Simulation summary

Calculations on Si: silicon with 1 B and 2 O added, and 2 Si removed, in charge state −1, structure 2c0283 with PBEsol yield an energy from the start of -0.76 eV.